Q: What does ωB97M-V//r2SCAN+rVV10 give for SiMe3(NMe2) adsorbed on GaN(10-10), with one OH on each top Ga and one H on each top N (coverage 1.01 per nm², intact) (remark: not checked against measurements)?
A: The adsorption energy (negative if bound) is -0.80 eV.

Q: What does HSE06 ΔSCF on r2SCAN+rVV10 geometries give for a C atom (bonded to 3 H and C; one of 2 alike) of intact adsorbed iPrOH on fluorinated anatase TiO2(101) surface holding 5.2 bridging and 5.2 terminal F per nm² (coverage 0.86 per nm²) (remark: not checked against measurements)?
A: The core-level C 1s binding-energy shift (relative to C bonded to 3 H and C in gaseous iPrOH, a mean over 2 such atoms) is 0.47 eV.

Q: What does r2SCAN+rVV10 give for the band of the Zr-Cl stretch of Cl bonded to Zr (one mode per cell) at the reacting site after the step Hf-O-H* + ZrCl4 → Hf-O-ZrCl3* + HCl (earlier: HfCl4 binds at O-H and loses Cl as HCl, then H2O replaces the grafted group's Cl with OH, releasing HCl (three times)) on hydroxylated α-cristobalite SiO2(101) (single silanols, 4.9 OH/nm²) (1.6 nm² cell) (remark: the product may have lower forms)?
A: The mean length of the stretching bonds is 2.428 Å and the Cartesian force constant between the bond's two atoms (along the bond) is 9.1 eV/Å².

Task: estimate the RPBE on r2SCAN geometries result for platinum impurity atoms dissolved in tantalum(III) nitride (P-6m2) (rich limits set by the pure elements or spontaneous vacancies, ignoring other compounds) (remark: the same calculation in r2SCAN missed its lab check; this route is in doubt).
Answer: equilibrium activation energy of diffusion by N vacancies, from its most stable site (Ta-rich) 7.98 eV and equilibrium activation energy of diffusion by N vacancies, from its most stable site (N-rich) 13.65 eV

Task: estimate the r2SCAN+rVV10//rev-vdW-DF2 result for the reaction NiCp(NO)* → Ni(cyclo[CCHCHCHCH])(NO)* + H* on Ni-terminated δ-Ni2Si(100) (axes b < a < c) precovered with 3.8 Cl per nm² (1.05 nm² cell) (remark: the same calculation in rev-vdW-DF2 missed its lab check on clean surfaces' barriers; the layer rearranges into a higher form than its reference, and a lower one may exist; no saddle was found on the path).
Answer: energy of the proposed path's top relative to the gas-phase reactant -1.52 eV and energy of the proposed path's top less that on the clean surface, both relative to the gas 0.70 eV

Q: What does PBEsol ΔSCF on r2SCAN+rVV10 geometries give for a C atom (in C9H24HfN3; bonded to 3 H and N; one of 3 alike) of the adsorbed product of the step O-H* + Hf(NEtMe)4 → O-Hf(NEtMe)3* + HNEtMe on hydroxylated α-Al2O3(0001), with 15.3 bridging OH per nm² (coverage 0.73 per nm²) (remark: not checked against measurements; the product may have lower forms)?
A: The core-level C 1s binding-energy shift (relative to C bonded to 3 H and N in gaseous Hf(NEtMe)4, a mean over 4 such atoms) is -1.48 eV.

Q: What does r2SCAN+rVV10 give for a Si adatom on Mg(0001) (remark: this method missed its lab check on barriers)?
A: The hopping diffusion barrier in the easiest direction is 0.126 eV and the barrier for exchange with a surface atom is 0.311 eV.

Task: estimate the DFT-HSE06 result for interstitial Ag in Cu2O (Pn-3m) (with the pure elements as reservoirs) (remark: a lower state may be missing; not checked against measurements).
Answer: formation energy with Fermi level in mid gap 3.30 eV, most stable charge with Fermi level in mid gap 1 e, formation energy with Fermi level at valence band top (charge +1) 2.28 eV and formation energy with Fermi level at valence band top (charge 0) 3.68 eV